Computed values

[r2SCAN+D3(BJ)-ATM] WBa3O5Cl2 in P2_1/m, neutral Cu interstitial, 44-atom host supercell, chemical potentials taken from the elemental phases (remark: doubtful: it includes the strain energy of another functional's geometry): formation energy = 3.55 eV